First-principles data

With r2SCAN+rVV10, we obtain for one He atom on free-standing monolayer h-BN with a ten-atom hole (two fused rings) whose 8 rim atoms each carry one H (the relaxed defect's two sides differ, and one is called the upper, in its physisorption well on the upper side) a height above the sheet's mid-plane of 1.98 Å, a lateral dist. to defect center of 0.68 angstrom, a net atomic charge of He from Bader analysis of -0.01 e, a nearest-neighbour He(guest)–H(sheet) separation of 2.83 angstrom, a nearest-neighbour He(guest)–N(sheet) separation of 3.37 angstrom and a nearest-neighbour He(guest)–B(sheet) separation of 3.65 angstrom.

With r2SCAN+rVV10, we obtain for Ni single atom on a free-standing 1H-WSe₂ monolayer with a single O-for-Se substitution in the top Se layer (where it lands from above) (remark: this method missed its lab check) a Δz from the sheet mid-plane (positive upward) of 2.37 angstrom.

Calculations on a single Ru adatom on suspended single-layer 1H-MoS₂ containing one S vacancy in its upper face, at 6% biaxial tension (where it lands from below) with r2SCAN+rVV10 (remark: this method missed its lab check) yield a Δz from the sheet mid-plane (positive upward) of -1.09 angstrom.

Calculations on single Sn atom on suspended single-layer 1H-TaS₂ with one V_S in the top face (at the transition state for passing through) with rev-vdW-DF2 yield a Δz from the sheet mid-plane (positive upward) of -0.74 angstrom, a net atomic charge of Sn from Bader analysis of 0.44 e, a Sn magnetic moment (Hirshfeld) of 0.00 μ_B, a spin moment of the whole cell (N↑ − N↓) of 0 μ_B, a shortest Sn-S distance of 2.30 angstrom and a shortest Sn-Ta distance of 2.59 angstrom.

Calculations on Cr single atom + V_Se(top) in free-standing GaSe monolayer (at the transition state for passing through) with r2SCAN+rVV10 (remark: the highest hop lies on one face, not in the crossing) yield a Δz from the sheet mid-plane (positive upward) of -3.27 angstrom, a net atomic charge of Cr from Bader analysis of 0.83 e, a Cr magnetic moment (Hirshfeld) of 4.24 μ_B, a spin moment of the whole cell (N↑ − N↓) of 4 μ_B, a shortest Cr-Se distance of 2.43 angstrom and a shortest Cr-Ga distance of 2.66 angstrom.

With r2SCAN+rVV10, we obtain for Mn single atom + V_S(top) in free-standing GaS monolayer (at the transition state for passing through) a Δz from the sheet mid-plane (positive upward) of -1.57 angstrom, a net atomic charge of Mn from Bader analysis of 0.87 e, a Mn magnetic moment (Hirshfeld) of 3.66 μ_B, a spin moment of the whole cell (N↑ − N↓) of 3 μ_B, a shortest Mn-S distance of 2.24 angstrom and a shortest Mn-Ga distance of 2.41 angstrom.

Calculations on one Cd atom on free-standing monolayer 1H-WSe2 with one Se vacancy in the upper face (where it lands from below) with r2SCAN+rVV10 (remark: this method missed its lab check) yield a Δz from the sheet mid-plane (positive upward) of -4.68 angstrom.

With rev-vdW-DF2, we obtain for Pd single atom on a free-standing 1H-TaS₂ monolayer with a single O-for-S substitution in the top S layer (where it lands from above) (remark: the same calculation in r2SCAN+rVV10 missed its lab check) a Δz from the sheet mid-plane (positive upward) of 2.83 angstrom.

With r2SCAN+rVV10, we obtain for one Ir atom on a free-standing 1H-WSe₂ sheet with an isolated W vacancy (where it lands from below) (remark: this method missed its lab check) a Δz from the sheet mid-plane (positive upward) of -2.42 angstrom.

With r2SCAN+rVV10, we obtain for free-standing monolayer 1T-PtSe₂ with one Pt vacancy and one adsorbed Pd atom (where it lands from above) (remark: this method missed its lab check) a Δz from the sheet mid-plane (positive upward) of 2.87 angstrom.

Calculations on one Zn atom on free-standing monolayer 1H-NbS2 with one S vacancy in the upper face (where it lands from above) with rev-vdW-DF2 (remark: the same calculation in r2SCAN+rVV10 missed its lab check) yield a Δz from the sheet mid-plane (positive upward) of 1.93 angstrom.

Calculations on Pd/1T-TiS₂ monolayer with one upper-face S monovacancy (one Pd atom, no substrate) (where it lands from below) with r2SCAN+rVV10 (remark: this method missed its lab check) yield a Δz from the sheet mid-plane (positive upward) of -1.74 angstrom.

Calculations on Cu single atom + V_S(top) in free-standing GaS monolayer (where it lands from below) with r2SCAN+rVV10 (remark: this method missed its lab check) yield a Δz from the sheet mid-plane (positive upward) of -3.31 angstrom.

Calculations on Ag/1T-TiS₂ monolayer with one upper-face S monovacancy (one Ag atom, no substrate) (at the transition state for passing through) with r2SCAN+rVV10 yield a Δz from the sheet mid-plane (positive upward) of -0.21 angstrom, a net atomic charge of Ag from Bader analysis of 0.17 e, an Ag magnetic moment (Hirshfeld) of 0.03 μ_B, a spin moment of the whole cell (N↑ − N↓) of 3 μ_B, a shortest Ag-S distance of 2.38 angstrom and a shortest Ag-Ti distance of 2.53 angstrom.

Calculations on Sb single atom + V_Se(top) in free-standing GaSe monolayer (where it lands from above) with r2SCAN+rVV10 (remark: this method missed its lab check) yield a Δz from the sheet mid-plane (positive upward) of 2.30 angstrom.

Calculations on Pt single atom on a free-standing 1H-MoTe₂ monolayer with a single O-for-Te substitution in the top Te layer (at its deepest site) with r2SCAN+rVV10 yield a Δz from the sheet mid-plane (positive upward) of -0.59 angstrom, a net atomic charge of Pt from Bader analysis of -0.68 e, a Pt magnetic moment (Hirshfeld) of 0.00 μ_B, a spin moment of the whole cell (N↑ − N↓) of 0 μ_B, a shortest Pt-Te distance of 2.59 angstrom and a shortest Pt-Mo distance of 2.62 angstrom.

Calculations on one Co atom on free-standing monolayer GaS with one S vacancy in the upper face (at the transition state for passing through) with r2SCAN+rVV10 yield a Δz from the sheet mid-plane (positive upward) of -1.47 angstrom, a net atomic charge of Co from Bader analysis of 0.30 e, a Co magnetic moment (Hirshfeld) of 1.16 μ_B, a spin moment of the whole cell (N↑ − N↓) of 1 μ_B, a shortest Co-Ga distance of 2.29 angstrom and a shortest Co-S distance of 2.30 angstrom.

Calculations on one Ti atom on free-standing monolayer 1T-ZrS2 with one S vacancy in the upper face (where it lands from below) with r2SCAN+rVV10 (remark: this method missed its lab check) yield a Δz from the sheet mid-plane (positive upward) of -2.03 angstrom.

Calculations on single In atom on suspended single-layer 1H-TaS₂ with one V_S in the top face (at the transition state for passing through) with rev-vdW-DF2 yield a Δz from the sheet mid-plane (positive upward) of -1.12 angstrom, a net atomic charge of In from Bader analysis of 0.87 e, an In magnetic moment (Hirshfeld) of 0.00 μ_B, a spin moment of the whole cell (N↑ − N↓) of 0 μ_B, a shortest In-S distance of 2.36 angstrom and a shortest In-Ta distance of 2.89 angstrom.

With r2SCAN+rVV10, we obtain for lone bismuth atom on a free-standing one-layer 1H-MoS₂ membrane with a top-side S vacancy dimer (where it lands from above) (remark: this method missed its lab check) a Δz from the sheet mid-plane (positive upward) of 2.18 angstrom.

Calculations on Bi/1T-PtS₂ monolayer with one upper-face S monovacancy (one Bi atom, no substrate) (where it lands from above) with r2SCAN+rVV10 (remark: this method missed its lab check) yield a Δz from the sheet mid-plane (positive upward) of 1.79 angstrom.

Calculations on Zn/1T-SnS₂ monolayer with one upper-face S monovacancy (one Zn atom, no substrate) (at its deepest site) with r2SCAN+rVV10 (remark: a lower state that displaces an atom of the sheet isn't counted) yield a Δz from the sheet mid-plane (positive upward) of -1.09 angstrom, a net atomic charge of Zn from Bader analysis of 0.94 e, a Zn magnetic moment (Hirshfeld) of 0.00 μ_B, a spin moment of the whole cell (N↑ − N↓) of 0 μ_B and a shortest Zn-S distance of 2.25 angstrom.

With r2SCAN+rVV10, we obtain for individual Li atom on a free-standing 1H-WS₂ membrane with a defect cut from its upper face by removing one W and three S atoms bonded to it (where it lands from below) (remark: this method missed its lab check) a Δz from the sheet mid-plane (positive upward) of -2.31 angstrom.

Calculations on Cr single atom + V_Se(top) in free-standing InSe monolayer (where it lands from below) with r2SCAN+rVV10 (remark: this method missed its lab check) yield a Δz from the sheet mid-plane (positive upward) of -3.06 angstrom.

Calculations on one Co atom on free-standing monolayer 1H-WSe2 with one W vacancy (where it lands from above) with r2SCAN+rVV10 (remark: this method missed its lab check) yield a Δz from the sheet mid-plane (positive upward) of 0.00 angstrom.

Calculations on V/1H-TaS₂ monolayer with one upper-face S monovacancy (one V atom, no substrate) (at the transition state for passing through) with rev-vdW-DF2 yield a Δz from the sheet mid-plane (positive upward) of -0.68 angstrom, a net atomic charge of V from Bader analysis of 1.07 e, a V magnetic moment (Hirshfeld) of 0.00 μ_B, a spin moment of the whole cell (N↑ − N↓) of 0 μ_B, a shortest V-S distance of 2.22 angstrom and a shortest V-Ta distance of 2.63 angstrom.

With r2SCAN+rVV10, we obtain for Pt/1T-PtSe₂ monolayer with one upper-face Se monovacancy (one Pt atom, no substrate) (where it lands from below) (remark: this method missed its lab check) a Δz from the sheet mid-plane (positive upward) of -2.32 angstrom.

Calculations on one H atom on free-standing monolayer 1H-WS2 with one S vacancy in the upper face (where it lands from above) with r2SCAN+rVV10 yield a height above the sheet's mid-plane of 0.99 Å, a net atomic charge of H from Bader analysis of -0.41 e, a magnetic moment in the PAW sphere of H of 0.00 μB, a nearest-neighbour H(guest)–W(sheet) separation of 1.93 angstrom, a maximum atomic displacement Δr_max within the membrane of 0.12 angstrom and a magnetic moment from the integrated net spin density of 1 μ_B.

With r2SCAN+rVV10, we obtain for Mo single atom on a free-standing 1H-MoTe₂ monolayer with a single O-for-Te substitution in the top Te layer (where it lands from below) (remark: this method missed its lab check) a Δz from the sheet mid-plane (positive upward) of -3.94 angstrom.

With rev-vdW-DF2, we obtain for one Ga atom on free-standing monolayer 1H-NbS2 with one S vacancy in the upper face (where it lands from above) (remark: the same calculation in r2SCAN+rVV10 missed its lab check) a Δz from the sheet mid-plane (positive upward) of 2.99 angstrom.

With r2SCAN+rVV10, we obtain for single Ir atom on suspended single-layer 1H-MoS₂ with one V_S in the top face (where it lands from above) (remark: this method missed its lab check) a Δz from the sheet mid-plane (positive upward) of 1.77 angstrom.

With rev-vdW-DF2, we obtain for one Rh atom on free-standing monolayer 1H-TaS2 with one S vacancy in the upper face (where it lands from below) (remark: the same calculation in r2SCAN+rVV10 missed its lab check) a Δz from the sheet mid-plane (positive upward) of -1.24 angstrom.